{"compound": "the transition state of the gas-phase reaction HfCp2Cl2 + cyclo[NHSiH2NHSiH2] → Hf(NHSiH2NHSiH2(cyclo[CHCHCHCHCH]))CpCl2", "system": "singlet path; second reactant: a molecular model of a silazane ring of two Si; surface modeled: silicon nitride", "method": "ωB97X-D3(BJ)", "remark": "another of the model's groups binds in the highest saddle, which may lie too low", "C-Si MBO (additional reactant–reactant bond)": 0.36, "net Hirshfeld charge on the first reactant moiety [e]": -0.01}